First-principles data

Formula & Space group & Case & Theory & Volume [Å3/atom] \\
\hline
Hf1 Pt1 Se4 & C2/m & +1.2% biaxial strain in the (100) plane & PBE+D3(BJ) & 23.0 \\